Computed values

Q: What does DD-r²SCAN give for Al on Si's site next to Be on Si's site in 4H-SiC (P63mc) (in its lowest form at each charge) (remark: the pair may not be bound; not checked against measurements)?
A: The minimum eigenvalue of the elastic dipole tensor P(q = -2), electron chemical potential at the VBM (positive for a defect that expands the host) is 2.1 eV, the elastic dipole tensor, middle principal component, q = -2, E_F at VBM, positive if the defect expands the lattice is 4.4 eV and the maximum eigenvalue of the elastic dipole tensor P_ij for q = -2 and E_F = E_VBM (positive = expansive) is 10.7 eV.